Calculated properties

We ran HISS on TiAgZnCd (#99) and found that its volume per atom is 17.2 Å³/atom.
When CuNiSb (#216) is calculated with DFT (LDA), the volume per atom is 15.3 Å³/atom.
We ran revPBE0 on Pb5S4Se (#160) and found that its volume per atom is 31.4 Å³/atom.
We ran HSE06+D3(BJ) on AsFCl2 (Cm) (at 6 GPa) and found that its volume per atom is 19.5 Å³/atom.
When TaMoAu (#65) is calculated with DFT (r2SCAN), the volume per atom is 16.8 Å³/atom.
When Ca2LaTaO6 (C2/m) is calculated with r2SCAN+D3(BJ)-ATM, the volume per atom is 14.2 Å³/atom.
When GaAlNP (#156) (under uniaxial strain of -0.75% in the [11-20] direction) is calculated with DFT (PBEsol), the volume per atom is 15.1 Å³/atom.
When Ga4Al2As3P3 (P3m1) is calculated with hybrid DFT (HSE06), the volume per atom is 21.7 Å³/atom.